With r2SCAN, we obtain for lead zirconium oxide [R-3c] a pressure derivative of the band gap of 2.3 meV/GPa, a calculated bandgap volume deformation potential αV of -0.39 eV, a calculated derivative of the smallest direct gap with respect to ln V of -0.39 eV and an incompressibility K of 167 GPa. Experimentally, PbZrO3 (orthorhombic (I), Pbam) has a bulk modulus of 154 GPa (Birch-Murnaghan fit with K' fixed at 4, high-pressure X-ray diffraction).

Calculations on C9H9Cl3 [P-1] with HSE06 yield a calculated band gap of 4.94 eV.